We ran r²SCAN on the (10-10) surface of Be2GaTi3 in P-3m1 (11.0 Å film) (remark: doubtful: it includes the strain energy of another functional's geometry) and found that its surface energy is 2.23 J/m².

When CoWP in Pnma, No. 62 is calculated with GGA-PBE, the density of states within about 0.4 eV of the Fermi level is 0.638 states/eV per atom.

We ran MACE-MPA-0 (machine-learned potential) on WFe$_2$Al in Fm$\bar{3}$m, No. 225 (remark: not the ground state) and found that its volume is 12.4 Å³ per atom.

We ran GGA-PBE on the (100) surface of Mn$_2$AlAs in P2$_1$, No. 4 (film 9.4 angstroms in thickness) and found that its work function is 4.23 eV.

When Sn$_5$SiGe$_6$ in P31m, No. 157 is calculated with PET-MAD-S 1.6 (machine-learned potential), the shear modulus (Hill average) is 31.60 GPa, the Young's modulus (Hill average) is 79.26 GPa, the highest zone-centre vibration of the computed cell is 357.4 cm⁻¹, the energy of mixing from SiGe and SnGe in the P63mc structure is 12.89 meV/atom, the Poisson's ratio (Hill average) is 0.254 and the Vickers hardness (empirical estimate) is 4.772 GPa.

We ran GGA-PBEsol on GeSiO4 in Cmmm (under +1% of biaxial strain in the (001) plane ({001} on the underlying tetragonal axes)) and found that its theoretical widest gap near the Fermi level is 2.884 eV and its theoretical gap between filled and empty levels is 2.884 eV.

We ran DFT-LDA on ordered Sn$_{0.5}$Ge$_{0.5}$O in P4mm, No. 99 (remark: doubtful: it includes the strain energy of another functional's geometry) and found that its energy of mixing from SnO and GeO in the P4/nmm structure is 13.45 meV/atom.

When ordered Ta$_{0.5}$Nb$_{0.5}$W$_6$ in Cmmm, No. 65 is calculated with PET-MAD-S 1.6 (machine-learned potential), the volume is 16.2 Å³ per atom.

We ran SevenNet-0 (machine-learned potential) on the neutral H$_{\mathrm{i}}$ defect in InGaPSb in P222$_1$, No. 17 (32-atom supercell, referenced to the pure elements) and found that its formation energy is 0.57 eV.

We ran GGA-PBE on the (010) surface of TiTaW$_2$ in Cmm2, No. 35 (film 4.6 angstroms in thickness) and found that its mean distance to the nearest neighbour is 2.646 Å, its distance between the film's outermost nuclei is 2.302 Å and its shortest distance between two atoms is 2.532 Å.

When the neutral Va$_{\mathrm{Pb}}$ defect (site 3 of 3) in Pb$_3$ZrTi$_2$O$_9$ in P4mm, No. 99 (30-atom supercell, referenced to the pure elements) is calculated with GGA-PBE (remark: doubtful: it includes the strain energy of another functional's geometry), the formation energy is 4.71 eV.

When the (100) surface of RuSeTe in Pmn2$_1$, No. 31 (film 9.9 angstroms in thickness) is calculated with HSE (remark: doubtful: the step to a band edge, which was taken from another method's bands, may not hold here), the ionization energy is 5.46 eV.

We ran vdW-DF-cx on the (110) surface of B2 NiMn in Pm$\bar{3}$m, No. 221 (film 10.3 angstroms in thickness) and found that its magnetic moment is 2.15 μB per atom.

We ran BLYP on the (111) surface of Mo (film 6.3 angstroms in thickness) (remark: doubtful: it includes the strain energy of another functional's geometry) and found that its surface energy is 2.45 J/m². In the lab, Mo (Im-3m) shows a mean surface energy of 1.96 J/m² (solid-vapor, at the melting point).

We ran r²SCAN on the (10$\bar{1}$0) surface of hcp Y (film 12.5 angstroms in thickness) (remark: doubtful: it includes the strain energy of another functional's geometry) and found that its surface energy is 1.04 J/m².

We ran r²SCAN on GeBi$_2$Te$_4$ in R3m, No. 160 (remark: doubtful) and found that its electron effective mass is 0.35 electron masses.